r2SCAN+rVV10 with HSE06 band edges run on Pm-3m SrTiO3(110) on Cmc21 ZrGeTe4(010) finished: valence offset (film less substrate) = -2.20 eV, conduction offset (film less substrate) = 0.499 eV
r²SCAN run on ThNi₄Al (#65) finished: magnetic moment = 0.0 μB per atom
r2SCAN+rVV10 run on Cu3Au-type NbIr₃(100) deposited on hexagonal InN(101̄0) (remark: this method failed a lab check: work of separation) finished: work of separation = 3.21 J/m²
r2SCAN+rVV10 with HSE06 band edges run on I-42d CdSnP2(101) on I-42d CdGeAs2(101), fit 2 finished: valence offset (film less substrate) = -0.468 eV, conduction offset (film less substrate) = 0.277 eV
r2SCAN+rVV10 with HSE06 band edges run on tetragonal LaOCl(001) covered by face-centered cubic Al(100), fit 2 (remark: this method failed a lab check: a barrier's change between two metals on one substrate) finished: electron barrier = 1.71 eV, hole barrier = 3.89 eV
r2SCAN+rVV10 run on cubic BaF₂(111) deposited on trigonal Ag₂BaS₂(0001) finished: work of separation = 0.663 J/m², shortest distance across = 2.39 Å, interface dipole = -0.310 eV
r2SCAN+rVV10 run on Lu₆CuSn₂ (#189) finished: volume = 25 Å³ per atom
r2SCAN+rVV10 run on orthorhombic AuSn₄(010) deposited on B1 MgO(100) (remark: this method failed a lab check: work of separation) finished: work of separation = 0.481 J/m²
HSE06 with spin–orbit coupling run on Ge₀.₁₈₇₅Si₀.₈₁₂₅/Sn₀.₀₆₂₅Ge₀.₉₃₇₅ interface, strained to Si₀.₇₅Ge₀.₂₅ (001) finished: electron barrier from the first layer into the second = 0.362 eV, hole barrier from the first layer into the second = -0.968 eV, calculated first layer's gap = 1.01 eV, calculated second layer's gap = 0.401 eV
r2SCAN+rVV10 with HSE06 band edges run on cubic ZnS(110)/zinc-blende BN(100) interface, fit 2 finished: valence offset (film less substrate) = 0.268 eV, conduction offset (film less substrate) = -2.12 eV
r2SCAN+rVV10 run on tetragonal Hf₂Si(001) deposited on cubic KBr(100) (remark: this method failed a lab check: work of separation) finished: work of separation = 0.519 J/m²
r2SCAN+rVV10 run on Nb3N2 (P63/mmc) finished: volume = 12 Å³ per atom
r²SCAN run on (101)-oriented Hf₇ZrO₁₆ surface (#119) finished: surface energy = 1.4 J/m²
HSE06 with spin–orbit coupling run on In₀.₂₅Ga₀.₇₅As₀.₇₅Sb₀.₂₅/Al₀.₅₆₂₅Ga₀.₄₃₇₅As₀.₄₃₇₅Sb₀.₅₆₂₅ interface, strained to InP (001) finished: electron barrier from the first layer into the second = 0.843 eV, hole barrier from the first layer into the second = 0.0715 eV, calculated first layer's gap = 0.534 eV, calculated second layer's gap = 1.45 eV
r²SCAN run on MnNb₃N₃ (#221) finished: magnetic moment = 0.6 μB per atom
r2SCAN+rVV10 run on P6/mmm HfB2(10-11) on Fm-3m MgO(100) finished: shortest distance across = 2.28 Å, interface dipole = 1.81 eV